DFT results

According to r2SCAN meta-GGA, the (130) face of orthorhombic ZrPtZn (Cmcm, #63) has an adsorption energy of whole H2O in r2SCAN of -1.08 eV.